First-principles data

Compound, Case, Functional, d_min(O_ads-Mo_surf) [angstrom]
tBuOH adsorbed on bare Mo(110), 0.89 intact molecules per nm², vdW-DF2, 2.51